ScNi2Pt9CuZn3 (101) [No. 47]
functional: DFT-r2SCAN
remark: on the ScNiPt5Zn side of (101), O next to Sc, H to Pt and Sc
barrier to splitting adsorbed H2O in r2SCAN: 0.43 eV
transition-state energy for splitting H2O in r2SCAN: -0.62 eV

potassium pentafluoroaluminate [No. 123]
functional: DFT-r2SCAN
theoretical least direct gap: 7.48 eV

W24Mo3TcGeAs [No. 99]
functional: DFT-r2SCAN
density: 17.33 g/cm³
cohesive energy: 7.38 eV/atom
states at Fermi level: 0.399 per eV per atom

Ac2NiN [No. 63]
functional: DFT-r2SCAN
formation energy: -0.7 eV per atom

ZrWMo [No. 74]
functional: DFT-PBEsol
shear modulus: 75 GPa
Young's modulus: 201 GPa

Hf3Pd2Te (001) [No. 139]
functional: DFT-r2SCAN
adsorption energy of whole H2S in r2SCAN: -0.09 eV

scandium chromate (10-3) [No. 2]
functional: HSE06, as a correction to r2SCAN+rVV10
ionisation energy by HSE06: 9.24 eV
electron affinity by HSE06 at the most stable face: 5.50 eV

Tl8Al4Si2Te3Se11 [No. 1]
functional: DFT-HSE06
theoretical least direct gap: 1.97 eV
theoretical band gap with spin-orbit coupling: 1.61 eV

lanthanum oxyiodide [No. 139]
functional: PBEsol, at the ground state's structure
estimated depth of Ce³⁺'s 5d level below the conduction band: 0.63 eV

MoSb2O8 [No. 2]
functional: DFT-r2SCAN
shear modulus: 81 GPa
Young's modulus: 195 GPa

RbCuHfSeS2 [No. 63]
functional: DFT-r2SCAN
electronic permittivity by r2SCAN: 6.64

PbTi2O6 (10-1) [No. 12]
functional: band alignment in G0W0 (on r2SCAN's bands)
remark: about 0.3 eV more on a face of like energy
ionisation energy by G0W0: 8.20 eV
electron affinity by G0W0 at the most stable face: 5.92 eV

Na2SiB3 [No. 166]
functional: DFT-r2SCAN
density: 2.00 g/cm³
energy above competing phases: 41 meV/atom
cohesive energy: 4.32 eV/atom

RbCuTe [Cmcm]
functional: DFT-r2SCAN
density: 4.17 g/cm³
energy above competing phases: 100 meV/atom
cohesive energy: 2.91 eV/atom

RuC [F-43m]
functional: DFT-r2SCAN
formation energy: 0.4 eV per atom

Sr3(BO3)P [No. 194]
functional: r2SCAN+rVV10
density: 3.88 g/cm³
energy above competing phases: -40 meV/atom
cohesive energy: 5.64 eV/atom